Computed values

Compound	Space group	Case	Theory	Energy per atom referenced to form 1 in space group P63mc [meV atom⁻¹]
6H-SiC	P6$_3$mc, hexagonal	P63mc (form 2) before relaxation	EDIP (force field)	0.00